## Sr2CrWO6 double perovskite(100) slab in I4/m
r2SCAN results
E_vac − E_VBM: 4.4 eV

## HfZr2Se2 in I4/mmm
r2SCAN+rVV10 results
cell volume per atom: 21 Å3/atom

## Cs4Ag2VAsTe8 in P-1
r2SCAN+rVV10 results
calculated density: 5.11 g/cm³
signed distance to the hull of all other phases (positive above): 54 meV atom⁻¹
energy of cohesion: 2.99 eV atom⁻¹

## LaHf2Ir2 in I4/mmm
r2SCAN results
net magnetization: 0.0 μ_B/atom

## Li13Zn11N12 in P1
PBEsol results
K_0: 121 GPa

## Ti2Ru2Pt2Al(001) slab in I4/mmm, slab: large
r2SCAN results
DFT-r2SCAN CO adsorption energy: -1.43 eV

## Bi8Ti16O43 in P1
r2SCAN results
net magnetization: 0.0 μ_B/atom

## AgCu2Se2 in P-421m, (100) surface
r2SCAN results
surface energy: 0.3 J/m2

## BeGaAlSiN4(112) slab in I-4
r2SCAN results
surface energy: 2.9 J/m2

## Lu2O2Te in P2_1/m
PBEsol results
modulus of rigidity (G): 33 GPa
Young's modulus (Y): 89 GPa

## TiRuTe(331) slab in F-43m
r2SCAN+rVV10 results
remark: may be polar
surface energy: 1.8 J/m2

## Sr7CrTa4V4O24 in P222
r2SCAN+U results
cell volume per atom: 12 Å3/atom

## NiSi2 in Fm-3m, (110) surface
RPBE results
ΔE_O (RPBE): -1.03 eV
CO adsorption energy (RPBE): -0.93 eV
DFT-RPBE adsorption energy of atomic oxygen minus that of CO: -0.10 eV

## La4Ni3Ir in Pmm2
r2SCAN results
average surface energy of the equilibrium crystal shape: 0.84 J/m2
area fraction of the dominant facet family in the Wulff shape: 34 %
flatness of the equilibrium crystal habit: 1.39
elongation of the Wulff polyhedron: 1.04
Wulff shape sphericity Ψ: 0.90
energy of formation of a 5 nm nanocrystal: -0.243 eV atom⁻¹

## Re25Ge4 in I-43m
r2SCAN results
cell volume per atom: 15 Å3/atom

## Nb18Sb11Te31 in P3m1
r2SCAN+rVV10 results
E_f: -0.2 eV atom⁻¹

## Nb4O9(O2) in P1
r2SCAN results
ε_elec from r2SCAN: 5.82

## Al2V4O9 in P-3c1
HSE06 results
theoretical band gap: 2.4 eV

## CsLa2PS2 in R-3m, (0001) surface
r2SCAN+rVV10 results
semilocal EA: 0.41 eV
semilocal ionization energy: 1.38 eV

## Na2CuVSe4(20-1) slab in C2
r2SCAN+rVV10 results
surface energy: 0.2 J/m2

## MgCdZn2Be4Te8 in P-4, start: r²SCAN, carriers: holes
G₀W₀@r2SCAN, with spin-orbit coupling where it matters, averaged at 300 K, over all directions results
direction-averaged hole mass from G0W0: 0.55 m_e

## Gd9BiO15 in P-1
r2SCAN results
modulus of rigidity (G): 24 GPa
Young's modulus (Y): 65 GPa

## ZrTc4Ge2 in Cmmm
r2SCAN results
E_f: -0.3 eV atom⁻¹

## GaAl2Se2S2 in P-3m1
HSE06 results
theoretical band gap: 2.4 eV